First-principles data

(-111) facet of monoclinic ZrO2, bare before replacement of O by 2 F at 3.0 nm⁻², recoil ejection of Zr from the surface, kick along the outward normal to the Zr atom, which has 4 Zr-O and 3 Zr-F bonds to the surface and lies 1.76 Å below the highest atom, 1.33 nm² cell at 0 K, one trajectory after a recoil of 20.15 eV, the departing fragment being the kicked atoms with any ligands that hung on them, less any that have broken away | r2SCAN molecular dynamics | rise of the departing fragment (at 118.5 fs): 3.52 Å | rise of the departing fragment (at 158.9 fs): 4.02 Å | rise of the departing fragment (at 193.16 fs): 4.52 Å
reconstructed clean m-HfO2(001) surface, subsequently with O exchanged for 2 F (8.5 per nm²), recoil ejection of HfF from the surface, HfF given 6.349 eV along the outward surface normal as one unit, bound by 1 Hf-O and 5 Hf-F bonds, Hf 1.57 Å beneath the top atom, 1.06 nm² cell, T = 0 K, one MD run, leaving fragment counted as the kicked atoms and any ligands that stayed on them, without those that detached | r2SCAN molecular dynamics (remark: may be off, as the trajectory didn't conserve energy well) | rise of the departing fragment (at 23.04 fs): 0.55 Å | rise of the departing fragment (at 47.04 fs): 1.04 Å | rise of the departing fragment (at 77.04 fs): 1.52 Å | rise of the departing fragment (at 116.04 fs): 2.01 Å | rise of the departing fragment (at 167.04 fs): 2.53 Å | rise of the departing fragment (at 229.57 fs): 3.01 Å